Computed values

PBE spin-spin tensor gives the negatively charged NV center in cubic SiC strained by (−0.9%, +1.7%, 0%) a zero-field splitting D of 1610 MHz and a rhombic splitting E of 38.1 MHz.
PBE (216 sites) predicts that the NV⁻ center in diamond with one Si atom at a side site and one at a back site under (−1.4, +0.4, +1)% strain has a zero-field splitting D of 2259 MHz, a rhombic splitting E of 365 MHz and a contact coupling a of ¹³C at C1 of 186 MHz.
PBE (216 sites) gives the VV⁰ defect in cubic SiC with one tin atom in a back position at a strain of (+2, +2, −2)% a zero-field splitting D of 738.5 MHz, a contact coupling a of ¹³C at C1 of 64.6 MHz and a dipolar coupling b of ¹³C at C1 of 20.2 MHz.